Simulation summary

SiH4 on the Ni/Si-terminated (111) surface of NiSi | rev-vdW-DF2 | longest Si–H bond in the adsorbed species: 1.51 Å
Cl-precovered (10.3 atoms/nm²), Si-terminated C54-TiSi2(111) with adsorbed Si3H8, 1.36 nm² cell | rev-vdW-DF2 (remark: the surface itself rearranges; the layer rearranges into a lower form than its reference; an adsorbed state may be short-lived; it may split as it lands; the layer has a lower arrangement that the search missed; may include a further rebuilding of the surface) | longest Si–H bond in the adsorbed species: 1.50 Å | d(Si–Si) in the adsorbate: 2.35 Å